Crystal & Space group & Functional & Binding energy of the lowest singlet exciton by the Bethe-Salpeter equation [eV] & Height of the first bright exciton above the lowest singlet [meV] & Total oscillator strength of the first bright exciton [per nm³] & Best-polarised oscillator strength of the first bright exciton [per nm³] & Height of the lowest singlet exciton above the lowest triplet [meV] \\
\hline
F3 H1 Na3 Rb1 & Pm-3m & the Bethe-Salpeter equation (on r2SCAN's bands) & 1.751 & 0.000 & 11.61 & 11.6 & 1012.9 \\